DFT results

ScCoGa4 (space group Cmcm, no. 63); r2SCAN meta-GGA; average Bader volume per Sc atom 11.8 Å^3; average Bader volume per Co atom 14.3 Å^3; average Bader volume per Ga atom 17.0 Å^3